{"formula": "Pd₂IrSiTe₂", "sg": "No. 62", "xc": "r²SCAN", "bulk modulus [GPa]": 117}
{"formula": "Cs2Pd9Pt4Rh2Te30", "sg": "P-31m", "xc": "r²SCAN", "bulk modulus [GPa]": 46}
{"formula": "Sr₃CuSbTe₂", "sg": "No. 194", "xc": "r²SCAN+rVV10", "bulk modulus [GPa]": 44}
{"formula": "PtTe₂", "sg": "No. 166", "xc": "r²SCAN+rVV10", "bulk modulus [GPa]": 40}
{"formula": "NdY3S6", "sg": "P21/m", "xc": "r²SCAN+rVV10", "bulk modulus [GPa]": 87}
{"formula": "LiB4", "sg": "P2/m", "xc": "r²SCAN", "bulk modulus [GPa]": 134}
{"formula": "TiO₂", "sg": "No. 139", "xc": "r²SCAN+U", "bulk modulus [GPa]": 102, "experiment": "TiO2 (rutile, P42/mnm): bulk modulus = 216 GPa"}
{"formula": "Ba₂YInO₅", "sg": "No. 46", "xc": "r²SCAN", "bulk modulus [GPa]": 94}